DFT results

As measured, TlInSe2 (I4/mcm) has a smallest direct gap of 1.36 eV (TlSe type, single crystal, forbidden direct transition fit, optical absorption). HSE06@PBE predicts that tetragonal TlInSe2 (space group I4/mcm) has a calculated lowest direct bandgap of 1.127 eV.